Computed values

Q: What does PBEsol on HSE06 geometries give for an O vacancy (charge 0; 2.6 Å into the amorphous SiO2 from the interface; nearest its centre are Si at 1.2 Å, Si at 1.5 Å and O at 2.1 Å) in a stack of SiO2 on Si(001) under 1.5% biaxial tension (remark: atoms' shifts narrowly missed their lab check; one small model of the interface)?
A: The defect-induced initial-state O 1s core-level shift for one atom 3.9 Å from the defect center is 0.03 eV.

Q: What does one-shot HSE06 on r2SCAN+rVV10 orbitals and geometries give for a substrate-free HfO₂ film with a thickness of 8 cation layers, cut parallel to the (011) plane of the polar Pca21 crystal (polar axis c, at +1.5% biaxial strain, with 1 × (OH⁻ added on the positive face and H⁺ added on the negative face) per 38 Å² cell) (remark: not checked against measurements; sensitive to the arrangement of H; the k-mesh can miss a band edge)?
A: The χ (bulk CBM, P⁺ surface) is 2.11 eV and the E_vac − E_CBM(bulk) at the negative polar face is 0.54 eV.

Q: What does r2SCAN + Boltzmann transport with a constant mean free path give for B2 TiFe (r2SCAN structure) (remark: not checked against measurements)?
A: The relative resistivity change in a transverse magnetic field (orbital effect, averaged over three axes, B times mean free path of 100 T nm) is 0.61 %, the relative resistivity change in a transverse magnetic field (orbital effect, averaged over three axes, B times mean free path of 1000 T nm) is 40 %, the orbital contribution to the longitudinal magnetoresistance at Bλ = 100 T nm, averaged over x, y and z is 0.038 % and the orbital contribution to the longitudinal magnetoresistance at Bλ = 1000 T nm, averaged over x, y and z is 0.76 %.

Task: estimate the harmonic transition-state theory on rev-vdW-DF2 result for the reaction SiCl2I2* → SiCl2I* + I* on Si-terminated IrSi(011) (axes b < a < c) (remark: this method missed its lab check on barriers; DFT didn't follow the whole path).
Answer: lg(k_fwd/s⁻¹) at 200 °C 11.7, lg(k_fwd/s⁻¹) at 300 °C 11.8, lg(k_fwd/s⁻¹) at 400 °C 11.9, common logarithm of the rate constant of the back reaction in s⁻¹ per site, at 300 °C and unit coverages -3.3 and log₁₀ of the surface reaction probability per collision from the gas phase at 300 °C 0.0

Q: What does r2SCAN+rVV10 give for the etch step (*N)2(*NH)Si(OCH3) + H2O(g) → (*N)2Si(OCH3)(OH)···*NH2 (H2O adding across the Si-N back bond (to *NH)) on β-phase Si₃N₄ (0001) surface functionalized with NH₂ at 6.0 groups/nm² and NH at 6.0 groups/nm² (1.50 nm² cell) (remark: charges from the smooth valence density)?
A: The Bader charge of the reacting Si atom at the transition state is 3.13 e, the Bader charge of the reacting N atom at the transition state is -1.93 e, the Bader charge of the reacting O atom at the transition state is -1.41 e and the Bader charge of the reacting H atom at the transition state is 0.58 e.

Q: What does PBEsol give for perovskite SrTiO₃ with 1 Ga and 1 Nb both substituting for Ti per 8 formula units (lowest arrangement found, stress-free, space group P1, pseudocubic axes a ≤ b ≤ c) (remark: the same calculation in PBEsol on the r2SCAN+rVV10 structure missed its lab check)?
A: The optical dielectric constant ε_opt (E ∥ a) is 5.76, the high-frequency dielectric constant along b is 5.76 and the optical dielectric constant along the c axis is 5.86.

Q: What does HSE06-D3(BJ)//r2SCAN+rVV10 give for the reaction SiMe3(NMe2) → SiMe3* + NMe2* (dissociative adsorption) on uncovered AlN(101̄0) surface (0.93 nm² cell) (remark: r2SCAN+rVV10 missed its lab check on barriers)?
A: The activation barrier relative to the adsorbed state is 0.28 eV, the saddle-point energy relative to the separated reactants is -1.84 eV and the activation energy for the back reaction is 1.15 eV.

Task: estimate the r2SCAN result for a Zn atom (bonded to 4 O; to 5 O without the defect; 3.98 Å from the defect) at an O vacancy holding two H (charge 0; as two H on metals; the missing O was bonded to 2 In and 2 Zn; nearest metals In at 2.2 Å, In at 2.2 Å, Zn at 2.6 Å, Zn at 3.1 Å and In at 3.7 Å) in amorphous oxide with a metal composition of In:Ga:Zn = 2:1:2 (remark: not checked against measurements; a learned potential made the glass; with the core hole its sign may differ).
Answer: Zn 1s binding energy shift without final-state effects, relative to the Zn average in the defect-free film 0.24 eV and Zn 1s binding energy shift in the initial-state approximation, relative to the same atom without the defect -0.02 eV

Task: estimate the r2SCAN+rVV10 result for HfO₂ in the orthorhombic Pbcn structure with 3.12% Ca on the cation sublattice and 1.56% charge-compensating vacancies on the O sublattice (stress-free, one quasi-random Hf31CaO63 cell).
Answer: average Bader charge of Ca 1.59 e, average Bader charge of Hf 2.73 e and average Bader charge of O -1.37 e

Task: estimate the r2SCAN result for a free-standing 1.84 nm diameter [100] nanowire of RuAl (space group Pm-3m) (60 atoms per repeat, as Al30Ru30) (remark: magnetic here, unlike the bulk, perhaps spuriously; functionals differ widely on its moments).
Answer: largest local magnetic moment on any atom 1.16 Bohr magnetons, minimum local magnetic moment (negative if antiparallel to the largest) -1.16 Bohr magnetons and sum of local magnetic moments per 60-atom cell 0.01 Bohr magnetons

Task: estimate the PBEsol result for platinum on a lattice site in Ge (neutral) (remark: rough, as its electronic state depends on the k-points; the host's gap nearly or wholly closes in this functional; rough, as an atom is too loosely held to be harmonic; the force constants are rough).
Answer: Pt–Ge stretching force constant for the 4 nearest Ge neighbors 8.5 eV/Å²

Task: estimate the RPBE result for an O vacancy near the interface of amorphous HfO2 on amorphous InGaZnO4 (1.5 Å into the amorphous HfO2 from interface 2, total charge 0, reaction: the O vacancy + H2 → 2 H on its cations) (remark: one path at one site in one model; not checked against measurements).
Answer: energy at the top of the minimum-energy path relative to the unreacted neutral site and isolated H₂ 1.64 eV and final-state energy relative to the isolated neutral site and gas-phase H₂ 0.77 eV

Q: What does ωB97M-V//r2SCAN+rVV10 give for the reaction O-H* + HfCl4 → O-HfCl3* + HCl on (0001)-oriented wurtzite ZnO with a hydroxyl-terminated surface carrying 5.6 bridged OH groups/nm² (1.08 nm² cell) (remark: r2SCAN+rVV10 missed its lab check on barriers; other bonds change too; the polar slab has an unscreened field)?
A: The E_TS − E(separated reactants) is -2.90 eV and the largest barrier from a minimum on the path itself is 1.51 eV.

Task: estimate the PBEsol on r2SCAN geometries result for vacancy-mediated migration of cobalt in hexagonal TaN (space group P6̄m2) (on Ta's site, paired with a vacancy of Ta) (remark: the same calculation in r2SCAN missed its lab check).
Answer: Q at fixed vacancy concentration 2.60 eV

Task: estimate the ωB97X-D3(BJ) result for gaseous PtCl2⁺ (quartet, cation of: platinum dichloride).
Answer: harmonic normal-mode frequency no. 1 of 4 counted from the lowest 71 cm^-1, harmonic normal-mode frequency no. 2 of 4 counted from the lowest 72 cm^-1, harmonic normal-mode frequency no. 3 of 4 counted from the lowest 457 cm^-1 and harmonic normal-mode frequency no. 4 of 4 counted from the lowest 490 cm^-1

Q: What does r2SCAN with semicore states give for a Zn atom (bonded to 5 O at 2.02 to 2.36 Å) in In-Zn-O in the amorphous phase (In:Zn at. ratio 1:3) (defect-free, quenched sample 2) (remark: such values missed their lab check; a learned potential made the glass)?
A: The electric quadrupole interaction constant C_Q(⁶⁷Zn) is 16.5 MHz.

Task: estimate the HSE06 on r2SCAN+rVV10 geometries result for the 4-formula-unit SrTiO₃ perovskite supercell with 1 La substituted for Sr and 1 Al for Ti (lowest arrangement found, (001) film clamped to the lattice of LaNiO3, space group P2) (remark: not checked against measurements; for one orientation of the dopants).
Answer: calculated bandgap energy 3.56 eV

Task: estimate the harmonic transition-state theory on rev-vdW-DF2 result for the reaction Al(CH2CHCH2)(N(CH3)2)2* → Al(N(CH3)2)2* + CH2CHCH2* on Al/Rh-terminated RhAl(110) (remark: this method missed its lab check on barriers).
Answer: lg(k_fwd/s⁻¹) at 200 °C 6.2, lg(k_fwd/s⁻¹) at 300 °C 7.5, lg(k_fwd/s⁻¹) at 400 °C 8.4, common logarithm of the rate constant of the back reaction in s⁻¹ per site, at 300 °C and unit coverages 3.2 and log₁₀ of the surface reaction probability per collision from the gas phase at 300 °C 0.0

Task: estimate the transition-state theory on rev-vdW-DF2//r2SCAN+rVV10 result for tetraisopropoxohafnium adsorbed on a full inhibitor layer of (dimethylamino)trimethylsilane (bound by SiMe3(NMe2) → SiC5H14N* + ½ H2; 2.0 per nm²) on bare W(110) (1.48 nm² cell, gas at 10 Pa) (remark: not checked against measurements; with estimated vibrations).
Answer: log10(θ) at adsorption-desorption equilibrium for the intact molecule, 250 °C, reactions ignored -9.9

Q: What does r2SCAN give for S solute at the CSL-matched Ir(111)‖Ti(0001) interface (one solute atom per 1.02 nm², matched at 16:13 surface cells, rotated by 13.9°, Ti strained by 2.7% and 2.7%) (remark: not checked against measurements; an idealized interface, with no sites tried inside the Ti; the interface's composition is only metastable; a lower structure may exist; a lower, rearranged form isn't counted; the conductor would break within itself first)?
A: The E_seg,FS (solute, bulk Ir substitutional site to Ir fracture surface, negative if bound) is -5.02 eV.

Q: What does PBE0-D3(BJ) give for gaseous Te(vinyl)Cl?
A: The dipole moment is 1.92 D, the highest occupied molecular orbital eigenvalue, ε_HOMO is -6.21 eV, the calculated HOMO–LUMO gap is 3.85 eV, the E_ZPVE is 112.6 kJ mol⁻¹, the standard molar entropy S°_m(298 K) is 329 J/(mol K) and the harmonic vibrational frequency of the most intense IR band is 1655 cm^-1.

Q: What does harmonic transition-state theory on optB88-vdW//rev-vdW-DF2 give for the reaction CH3CH2CH2* → CH3CHCH2* + H* on Ir(111) (remark: the same calculation in rev-vdW-DF2 missed its lab check on barriers)?
A: The lg(k_fwd/s⁻¹) at 200 °C is 8.8, the lg(k_fwd/s⁻¹) at 300 °C is 9.5, the lg(k_fwd/s⁻¹) at 400 °C is 10.0 and the common logarithm of the rate constant of the back reaction in s⁻¹ per site, at 300 °C and unit coverages is 6.4.

Q: What does r2SCAN give for tin diffusing interstitially in monoclinic ZrO₂ (space group P2₁/c) (path: the lowest for long-range travel along one line, charge +4) (remark: not checked against measurements)?
A: The activation barrier for hopping is 2.33 eV, the activation volume for migration (positive when the barrier increases with pressure) is 7.0 Å^3, the dE_m/dε for in-plane biaxial strain, (001) plane (ε > 0 in tension) is -79 meV/% and the strain derivative of the migration barrier for uniaxial stress along [100] (tensile strain positive) is -72 meV/%.

Q: What does optB88-vdW//rev-vdW-DF2 give for HCO(a) → CO(a) + H(a) on IrAl(110)-Al/Ir (remark: not checked against measurements)?
A: The reaction energy E_rxn, non-interacting separate adsorbates is -1.03 eV.